Computed values

We ran r²SCAN+D3(BJ) on orthorhombic CaZnTi4O8 (No. 38) and found that its N(E) within ~0.4 eV of EF is 0.419 states/eV per atom.
When orthorhombic TaCoIr (No. 25) is calculated with r²SCAN, the N(E) within ~0.4 eV of EF is 0.559 states/eV per atom and the energy relative to the ordered Pmmm structure is 12.33 meV per atom.
We ran r²SCAN on orthorhombic TaVNi4 (No. 59) and found that its N(E) within ~0.4 eV of EF is 0.561 states/eV per atom.
We ran r²SCAN on VCoSi (Pnma) (+1.8% shear strain between [100] and [010]) and found that its N(E) within ~0.4 eV of EF is 0.623 states/eV per atom, its E(ε) − E(0) is 2.036 meV per atom and its shear stress is 3.069 GPa.
We ran MN15-L on orthorhombic Zr2CrHf2Mn (No. 63) and found that its N(E) within ~0.4 eV of EF is 1.033 states/eV per atom.
We ran r²SCAN+D3(BJ) on tetragonal Ca7Bi3O2 (No. 139) and found that its N(E) within ~0.4 eV of EF is 0.388 states/eV per atom.
When Ta2Pt3S4Se6 (P3m1) is calculated with r²SCAN-L, the N(E) within ~0.4 eV of EF is 0.322 states/eV per atom.
When tetragonal FeSbO4 (No. 109) (on the lattice of FeBiO4) is calculated with r²SCAN (remark: doubtful: a missing or small moment may come from starting with too little spin, or none), the N(E) within ~0.4 eV of EF is 0.335 states/eV per atom and the largest atomic spin magnetic moment is 3.135 μB.